| formula | space group | case | functional | remark | result |
|---|---|---|---|---|---|
| BeMg15O16 | No. 216 | (331)-oriented surface | r2SCAN | perhaps lowered by a distortion | surface energy γ 0.5 J/m^2 |
| V7TaLu3SiO24 | No. 1 | - | HSE06 | - | ΔE_f -2.8 eV atom⁻¹ |
| SrLaIn2As3 | P63mc | - | r2SCAN+rVV10 | - | volume 29 Å3/atom |
| ScTe3 | No. 11 | scheme: MBD-FI, parts: layers | HSE06+MBD-FI (on r2SCAN+D4's structures) | - | interlayer binding energy (HSE06+MBD-FI) 21.0 meV/Å² |